Computed values

Q: What does r²SCAN+rVV10 give for one H2O molecule in borosilicate glass with an atomic ratio B:Si = 4:15 (modeled as Si30B8O72) (at rest in the deepest energy well of a single cell, centered 2.14 Å from the closest atom of the undisturbed matrix, with a closest contact of 1.79 Å between O and B) (remark: the glass is a bond-switching model)?
A: The guest harm. vib. freq. (7th highest, glass fixed) is 280 cm-1, the guest harm. vib. freq. (8th highest, glass fixed) is 210 cm-1 and the guest harm. vib. freq. (9th highest, glass fixed) is 160 cm-1.

Q: What does r²SCAN+rVV10 give for one NH3 molecule in glassy GeS2 (at rest in the deepest energy well of a single cell, centered 1.3 Å from the closest atom of the undisturbed matrix, with a closest contact of 1.98 Å between N and Ge) (remark: a learned potential made the glass)?
A: The guest harm. vib. freq. (7th highest, glass fixed) is 880 cm-1, the guest harm. vib. freq. (8th highest, glass fixed) is 810 cm-1, the guest harm. vib. freq. (9th highest, glass fixed) is 470 cm-1, the guest harm. vib. freq. (10th highest, glass fixed) is 300 cm-1, the guest harm. vib. freq. (11th highest, glass fixed) is 240 cm-1 and the guest harm. vib. freq. (12th highest, glass fixed) is 160 cm-1.